Simulation summary

Compound; Space group; Case; expt.; Functional; Remark; Result
BeCu2GeTe4(102) slab; I-4; -; -; r2SCAN+rVV10; may be polar; surface energy per unit area 0.59 J/m2
SnHgAg2SeS3; Cm; -; -; a search for surface states (r2SCAN+rVV10); "may differ on a face or cut of like energy; a learned potential puts a cut that couldn't be used 0.07 J/m² lower; a narrow gap among heavy atoms, without spin-orbit coupling"; "computed in-gap extent of unoccupied surface states below the bulk CBM 0.00 eV; computed extension of filled surface states into the gap from the valence band edge 0.00 eV; computed energy range of the band gap covered by surface states 0.00 eV"
Zr5BN4; I4/m; (001) surface; -; r2SCAN meta-GGA; on (001), with the saddle 0.51 eV below the gas; DFT-r2SCAN reaction barrier for H2O dissociation starting from the free molecule and clean surface 0.00 eV
AuLa8Ba3F32; Cm; -; -; DFT (PBEsol); -; "density ρ 5.67 g/cm^3; signed distance to the hull of all other phases (positive above) 76 meV atom⁻¹"
α-Ta3Ge(210) slab; -; -; -; r2SCAN meta-GGA; -; surface energy per unit area 2.47 J/m2
Hf4CN3; R-3m; F interstitial defect; -; r2SCAN meta-GGA; -; "interstitial fluorine binding energy 0.31 eV; excess volume of the cell with one added F atom over the pristine cell 11.6 Å³; ΔM_tot of the cell on adding one F atom 0.00 Bohr magnetons"
Zr4ScN4(31-2) slab; C2/m; -; -; the study of adsorption in HSE06+D4 (starting from r2SCAN's structures); -; HSE06+D4 adsorption energy of hydrogen -0.89 eV
CuGeON; Pmc21; Ni on Cu's site; -; r2SCAN, against HSE06's band edges; -; "donor energy level below the bottom of the conduction band 2.11 eV; distance of the deepest charge transition level from the closer band edge 0.44 eV; acceptor transition level of the dopant relative to the valence-band maximum 1.87 eV"
InLiSi2O6 clinopyroxene; -; -; -; r2SCAN meta-GGA; -; "density ρ 4.03 g/cm^3; signed distance to the hull of all other phases (positive above) 0 meV atom⁻¹; cohesive energy Ec 5.67 eV atom⁻¹"
Ba7MnNb4V4O24; C2; -; -; HSE06 hybrid DFT; -; computed energy gap 2.45 eV
Bi2ZrO5; Pnma; interstitial P; -; the study of a defect (r2SCAN, against HSE06's band edges); -; "defect formation energy for a midgap Fermi level, minimized over the allowed atomic chemical potentials 2.85 eV; formation energy of the interstitial with the Fermi level at midgap, referenced to the pure element -1.93 eV"
SnO2; P3221; -; SnO2 (P42/mnm): formation enthalpy -138.7 kcal/mol (298 K, CO/CO2 equilibrium); r2SCAN meta-GGA; -; heat of formation -1.45 eV atom⁻¹
MgBe35C36N72; I-42m; -; -; r2SCAN meta-GGA; -; computed energy gap 4.17 eV
Pb2La5Sb(201) slab; Pbam; -; -; r2SCAN+rVV10; -; surface energy per unit area 0.87 J/m2
BiCd2O6As; Cmc21; -; -; DD-r2SCANH with spin-orbit coupling; -; computed energy gap 4.65 eV
NbZr4Te4; I4/m; -; -; r2SCAN meta-GGA; -; V/N 24.9 Å³ per atom
NiGe64; R-3m; H interstitial defect; -; r2SCAN meta-GGA; -; "interstitial hydrogen binding energy -0.79 eV; excess volume of the cell with one added H atom over the pristine cell 4.3 Å³; ΔM_tot of the cell on adding one H atom 1 Bohr magnetons"
Ca4MnO5; R-3m; (10-17) surface; -; r2SCAN+U; -; surface energy per unit area 0.94 J/m2
CuErAs2; P4/nmm; -; -; r2SCAN+rVV10; -; "density ρ 8.78 g/cm^3; signed distance to the hull of all other phases (positive above) -41 meV atom⁻¹; N(EF) 0.19 per eV per atom"
NbAlB4; P6/mmm; -; -; r2SCAN+rVV10; -; heat of formation -0.42 eV atom⁻¹
V5GeSi2(111) slab; I4/mcm; -; -; r2SCAN meta-GGA; -; WF 4.21 eV
Cu7PS6; P213; -; -; r2SCAN meta-GGA; -; heat of formation -0.26 eV atom⁻¹
Bi7Zn16InV8O48; P1; -; -; r2SCAN meta-GGA; -; heat of formation -1.92 eV atom⁻¹
TaNi2; I4/mmm; (110) surface, no spin; -; r2SCAN meta-GGA; -; WF 4.81 eV
In2Y6O; P-3m1; -; -; r2SCAN meta-GGA; -; net magnetization 0.38 μB per atom
Hf5Sc; P-62m; -; -; BEEF-vdW; -; heat of formation -0.01 eV atom⁻¹
Pd4B; C2/c; (100) surface; -; r2SCAN meta-GGA; -; WF 4.88 eV
CuCd2GaTe4; I-4; -; -; r2SCAN+rVV10; -; V/N 30.5 Å³ per atom
Rb4CuSi2O7; P-1; -; -; r2SCAN meta-GGA; -; net magnetization 0.00 μB per atom
TiHfN2; R-3m; isolated Mn solute atom; -; r2SCAN meta-GGA; -; "enthalpy of dissolution per Mn atom 0.11 eV; E_sol(Mn) at the solubility limit 0.11 eV; lattice volume change per dissolved manganese atom -2.3 Å³"
TaSe3(100) slab; P21/m; -; -; r2SCAN+rVV10; -; WF 5.60 eV
Zn3IrSr4; Pmm2; -; -; DFT (PBEsol); -; net magnetization 0.00 μB per atom